Simulation summary

compound, symmetry, functional, calculated smallest direct gap [eV]
2H-YCuO2, P6_3/mmc, MN15-L, 2.950